Simulation summary

When Pd5Au4Zn in P4/mmm is calculated with r2SCAN meta-GGA, the reflectance (450 nm) is 52 %, the reflectance (550 nm) is 57 %, the reflectance (633 nm) is 62 % and the reflectance (650 nm) is 62 %.